{"formula": "GaAl2P3", "sg": "Imm2", "case": "-2% uniaxial strain along [100]", "xc": "PBEsol", "static dielectric constant": 11.2}
{"formula": "AgZnPO4", "sg": "I-4", "case": "+1.6% (001) biaxial strain", "xc": "PBEsol", "static dielectric constant": 7.2}
{"formula": "YInGaAlN4", "sg": "Pm", "xc": "PBEsol", "static dielectric constant": 12.2}
{"formula": "SrMgO2", "sg": "P3_121", "xc": "r2SCAN+D3(BJ)-ATM", "static dielectric constant": 11.1}
{"formula": "HfGeO4", "sg": "I-4m2", "xc": "r2SCAN", "static dielectric constant": 12.3}
{"formula": "Mg2CdZnTe4", "sg": "P-4m2", "case": "ε_biax = +3% in the (110) plane, all other strains zero", "xc": "r2SCAN", "static dielectric constant": 9.7}
{"formula": "CsKNaH2F", "sg": "I4mm", "xc": "r2SCAN+D3(BJ)", "static dielectric constant": 8.9}
{"formula": "SrSb2SnO6", "sg": "R3", "case": "+4.5% uniaxial strain along [0001], other dimensions held", "xc": "PBEsol", "static dielectric constant": 8.3}
{"formula": "ordered Mg0.25Cd0.75S", "sg": "P3m1", "case": "[0001] axis strained uniaxially by +3%", "xc": "r2SCAN", "static dielectric constant": 8.3}
{"formula": "Ba2OTe", "sg": "P4/nmm", "case": "under +3% shear between [001] and [100]", "xc": "r2SCAN", "static dielectric constant": 15.9}
{"formula": "CaPbSe2", "sg": "R-3m", "xc": "PBEsol", "remark": "doubtful", "static dielectric constant": 26.2}
{"formula": "wurtz-stannite Ag2ZnSiS4", "case": "-1% (001) biaxial strain", "xc": "r2SCAN", "static dielectric constant": 8.4}
{"formula": "InAlWO6", "sg": "P-31c", "case": "+2% (0001) biaxial strain", "xc": "r2SCAN", "static dielectric constant": 24.7}
{"formula": "LiYAuAl", "sg": "F-43m", "xc": "PBEsol", "remark": "doubtful", "static dielectric constant": 26.9}
{"formula": "Ba2SiS4", "sg": "P21/m", "xc": "r2SCAN", "static dielectric constant": 12.1}
{"formula": "Cs2Li2MgZnS4", "sg": "C222", "xc": "PBEsol", "static dielectric constant": 9.3}